## niobium carbide (100) on zirconium silicon sulfide (001)
r2SCAN+rVV10 results
work of separation per unit area: 0.749 J m⁻²
minimum interfacial distance: 2.96 Å
ΔΦ (NbC relative to ZrSiS): -1.11 eV

## calcium oxide (100) on barium selenide (100)
r2SCAN+rVV10 results
work of separation per unit area: 0.476 J m⁻²
minimum interfacial distance: 2.87 Å
interfacial dipole energy: -0.967 eV

## ruthenium(0001) in contact with lanthanum indate (010)
r2SCAN+rVV10 results
interface spacing: 1.89 Å

## cubic lanthanum(100) on top of potassium magnesium fluoride (100)
r2SCAN+rVV10 with HSE06 band edges results
remark: this method failed a lab check: a barrier's change between two metals on one substrate
φ_Bn: 2.00 eV
φ_Bp: 7.80 eV